Formula & Space group & System & Functional & Remark & Result \\
\hline
LaRhGe & C2/m, #12 & (001) surface, 10.4 Å film & r2SCAN+SOC & - & density of states N(E) averaged over approximately E_F ± 0.2 eV 0.524 states/eV per atom \\
VRh8 & - & (100)-oriented film, about 8 Å thick ({110} on the underlying cubic axes), with Co for the outermost Rh & DFT (LDA) & doubtful & density of states N(E) averaged over approximately E_F ± 0.2 eV 1.615 states/eV per atom; spin polarization near the Fermi level -30.70 %; maximum local spin moment 1.903 μB \\
Ca2Mg3Au2Ga & Cm, #8 & (010) surface, 6.5 Å film & SOGGA & - & density of states N(E) averaged over approximately E_F ± 0.2 eV 0.526 states/eV per atom \\
Sc2Rh4Pt2B & I4/mmm, #139 & - & hybrid DFT (HSE06) & - & density of states N(E) averaged over approximately E_F ± 0.2 eV 0.577 states/eV per atom \\
TaSn2 & P6_222, #180 & (11-20) surface, 3.6 Å film & DFT (r2SCAN) & - & density of states N(E) averaged over approximately E_F ± 0.2 eV 0.601 states/eV per atom \\
YNi2Zn4 & I4/mmm & - & DFT (r2SCAN) & - & density of states N(E) averaged over approximately E_F ± 0.2 eV 0.460 states/eV per atom \\
Cu5Zn2Al & - & (100)-oriented film, about 7 Å thick ({110} on the underlying tetragonal axes), with Ga for the outermost Al & HISS & doubtful & density of states N(E) averaged over approximately E_F ± 0.2 eV 0.282 states/eV per atom \\
LaPt2Ge & Pnma, #62 & (100) surface, 11.4 Å film & DFT (r2SCAN) & - & density of states N(E) averaged over approximately E_F ± 0.2 eV 0.541 states/eV per atom \\
Ni4Au2Sn7 & C2/m, #12 & (100) surface, 6.6 Å film & WC & - & density of states N(E) averaged over approximately E_F ± 0.2 eV 0.635 states/eV per atom \\
WMo2Ru3 & P-6m2, #187 & - & DFT (LDA) & - & density of states N(E) averaged over approximately E_F ± 0.2 eV 0.892 states/eV per atom \\
B20 NiSi & P213 & (001) surface, 4.5 Å film & DFT (r2SCAN) & doubtful & density of states N(E) averaged over approximately E_F ± 0.2 eV 0.396 states/eV per atom \\
TaW4Mo & P-3m1, #164 & (11-20) surface, 11.2 Å film & WC & - & density of states N(E) averaged over approximately E_F ± 0.2 eV 0.618 states/eV per atom \\
NbSiC2 & Pmn2_1, #31 & - & hybrid DFT (HSE06) & - & density of states N(E) averaged over approximately E_F ± 0.2 eV 0.318 states/eV per atom \\
Pt2NiAg & - & (11-20)-oriented film, about 8 Å thick, with Zn for the outermost Ag & DFT-PBEsol & - & density of states N(E) averaged over approximately E_F ± 0.2 eV 1.354 states/eV per atom; spin polarization near the Fermi level -52.12 %; maximum local spin moment 0.866 μB \\
In2BiO5 & C2/c & (100) surface, 10.3 Å film & hybrid DFT (HSE06) & doubtful: the cell's symmetry or starting geometry may have kept it from a lower structure & density of states N(E) averaged over approximately E_F ± 0.2 eV 0.219 states/eV per atom \\
Ti2PtCuAl2 & P-6m2, #187 & - & r2SCAN+SOC & - & density of states N(E) averaged over approximately E_F ± 0.2 eV 0.805 states/eV per atom \\
NbMoN & P4/nmm, #129 & - & DFT-PBEsol & - & density of states N(E) averaged over approximately E_F ± 0.2 eV 0.297 states/eV per atom \\
GdFe2B2 & I4/mmm, #139 & (100) surface, 3.6 Å film & DFT (r2SCAN) & - & density of states N(E) averaged over approximately E_F ± 0.2 eV 0.624 states/eV per atom; spin polarization near the Fermi level 14.09 %; maximum local spin moment 7.006 μB \\
La2YO3 & P-3m1, #164 & - & BEEF-vdW & - & density of states N(E) averaged over approximately E_F ± 0.2 eV 0.497 states/eV per atom \\
LaPtPdIn & P-6m2, #187 & (11-20) surface, 6.9 Å film & DFT (r2SCAN) & - & density of states N(E) averaged over approximately E_F ± 0.2 eV 0.535 states/eV per atom \\
InAu3Sn & Pmmn & (100) surface, 3.7 Å film & DFT-PBEsol & doubtful & density of states N(E) averaged over approximately E_F ± 0.2 eV 0.331 states/eV per atom \\
MnPdTe4 & C2/m & (010) surface, 8.0 Å film & DFT (r2SCAN) & - & density of states N(E) averaged over approximately E_F ± 0.2 eV 0.461 states/eV per atom; spin polarization near the Fermi level -0.14 %; maximum local spin moment 4.356 μB \\
Hf2SeTe3 & Pm, #6 & - & DFT (LDA) & - & density of states N(E) averaged over approximately E_F ± 0.2 eV 0.202 states/eV per atom \\
Y2Pd2Au & P4/mbm, #127 & (100) surface, 14.8 Å film & DFT (LDA) & - & density of states N(E) averaged over approximately E_F ± 0.2 eV 0.634 states/eV per atom \\